| Formula | Space group | Case | Functional | Remark | Result |
|---|---|---|---|---|---|
| amorphous phase of InGaZnO₄ (3 K/ps quench) | - | O atom (bonded to 1 In, 1 Ga and 2 Zn; 3.21 Å from the defect) at an O vacancy holding one H (charge +1; as H on metal; the missing O was bonded to 1 In, 1 Ga and 1 Zn; nearest metals Ga at 1.9 Å, Zn at 1.9 Å, In at 2.2 Å, Ga at 3.5 Å and Ga at 3.5 Å) | LAK on r2SCAN geometries | such values missed their lab check; a learned potential made the glass | ¹⁷O C_Q 2.45 MHz |
| Ge(110), with one H on each top Ge atom | - | etch step (*Ge)(*GeH)2Ge• + NF3(g) → (*Ge)(*GeH)2GeF + NF2(g) (the dangling bond taking F from NF3), 1.36 nm² cell | transition-state theory on rev-vdW-DF2//r2SCAN+rVV10 | r2SCAN+rVV10 missed its lab check on barriers; semilocal DFT tends to lower or remove radicals' barriers | log10 reaction rate (s⁻¹ per free site, from gas, 1 Torr, 25 °C) 3.7; log10 reaction rate (s⁻¹ per free site, from gas, 1 Torr, 250 °C) 3.5; log10 reaction rate (s⁻¹ per free site, from gas, 1 Torr, 600 °C) 3.5 |
| reaction Co(iPr-dad)2* → Co(CH3CH(CH3)NCHCNCH(CH3)CH3)(iPr-dad)* + H* on Co/Si-terminated CoSi(100) precovered with 2.6 CH3 per nm² | - | 1.56 nm² cell, iPr-dad: 1,4-diisopropyl-1,4-diazabutadiene | harmonic transition-state theory on r2SCAN+rVV10//rev-vdW-DF2 | the same calculation in rev-vdW-DF2 missed its lab check on clean surfaces' barriers; the energy of spin polarization is rev-vdW-DF2's; any barrier to entering the layer is left out; the slab's lower magnetic state isn't used; may be too fast, as any rise to the separated fragments isn't counted | log10(reaction probability per collision from the gas) at 300 °C, site blocking by the layer ignored -1.0 |
| borosilicate glass with four B to 15 Si (modelled as Si30B8O72) | - | reaction Si-O + NH3 → Si-NH2 + H-O of one molecule with one Si-O bond, at one 1.62 Å bond picked for a low transition state, with the attacked Si bonded to 4 O, and the leaving O to 1 B and 1 Si at an angle of 126° to the bond | PBE0-D3(BJ) on r2SCAN+rVV10 geometries | the glass is a bond-switching model; the highest of 2 saddles; a higher saddle may lie on the way | computed zone-center band gap of the transition-state supercell 7.66 eV |
| surface-chlorinated monoclinic HfO₂(-111) (Cl coverage: 9.2 atoms/nm²) | - | reaction Hf(CF3COO)2* + 2 Cl* → Hf vacancy + HfCl2(CF3COO)2(g) at a top Hf atom (originally bonded to 4 O and 3 Cl), 1.31 nm² cell | RPBE//r2SCAN+rVV10 | not checked against measurements; includes the strain of a crowded layer; may include a rearrangement of the surface | E_des of the etch product 0.57 eV |
| bare (111)-oriented aluminum surface | - | ordered monolayer of the phosphonic acid C6H7O3P (R-PO(OH)2 → RPO3* + H2, R = phenyl), 4.15 molecules per nm², 2 per cell | rev-vdW-DF2 | this kind of calculation missed its lab check; such changes were mostly too negative; a thicker slab binds a little more weakly | ΔΦ -1.26 eV |
| amorphous multicomponent oxide with In, Ga and Zn cations in a mole ratio of 2:3:1 | - | O atom (bonded to 2 In, 1 Ga and 1 Zn; 3.36 Å from the defect) at an O vacancy (charge 0; the missing O was bonded to 1 In and 2 Ga; nearest metals Ga at 1.6 Å, In at 1.7 Å, Ga at 2.2 Å, Zn at 2.9 Å and In at 3.1 Å) | LAK on r2SCAN geometries | such values missed their lab check; a learned potential made the glass; the sign means little, as η is near 1 | ¹⁷O C_Q 1.92 MHz |
| molybdenum disilicide (MoSi₂) | I4/mmm | Nb-for-Si substitution | DFT (r2SCAN) | - | partial charge on niobium from Bader analysis 1.01 e; atomic magnetic moment of niobium 0 μ_B; Ω_rel 8.9 Å3; shortest Nb-Mo interatomic distance 2.64 Å; shortest Nb-Si interatomic distance 2.65 Å |
| cassiterite (tin dioxide) | - | Ag-for-Sn substitution, charge 0, spin 1/2, about C2h symmetry, nucleus: O with 2 Sn at 2.02 Å and 1 Ag at 2.17 Å, 2.17 Å from the atom with the most spin, mean of 2 alike | hybrid DFT (HSE06) | - | ¹⁷O isotropic hyperfine coupling constant -74.7 MHz; anisotropic ¹⁷O hyperfine coupling constant b (A∥ = a + 2b) -38.4 MHz; ¹⁷O CQ 7.93 MHz; ηQ 0.17; integrated spin magnetization in the atom's Voronoi volume 0.235 electrons; Ns↑ − Ns↓ in the atom's PAW sphere 0.010 electrons |
| Rh_i in a-SiCN:H ([H] = 21 at.%) | - | charge 0, mean over cells | HSE06 on r2SCAN geometries | not checked against measurements; the glass is a bond-switching model; the guest binds to a flaw of the glass in some cells; a saddle is unconfirmed | Em for migration 10 Å away from the lowest-energy site 2.72 eV |
| Ir(111), with a quarter layer of O in fcc hollows (2×2) | - | surface Ir atom (bonded to 9 Ir, and to Cl of the adsorbate; 1.2 Å below the adsorbate-free surface's top heavy atom; one of 2 alike) beside intact adsorbed MoCl5, coverage 0.98 per nm² | RPBE ΔSCF on r2SCAN+rVV10 geometries | its lab check passed, but had no case like this; may be in another magnetic state; at best metastable, as a reacted form is lower; a bond of the surface opens | Ir 4f7/2 core-level binding energy relative to EF (calibrated against one experimental peak) 60.44 eV; Ir 4f7/2 CLS relative to the substrate component -0.37 eV |
| bare β-Ga2O3(010) | - | ordered monolayer of the sulfonic acid C4H10O3S (R-SO3H → RSO3* + H*, R = butyl, H* on a surface anion), 4.37 molecules per nm², 3 per cell | BEEF-vdW on rev-vdW-DF2 geometries | not checked against measurements; the uncoated surface has a lower, rebuilt form | reaction energy per molecule relative to the uncoated surface and gas-phase molecules (negative = favorable) -2.44 eV |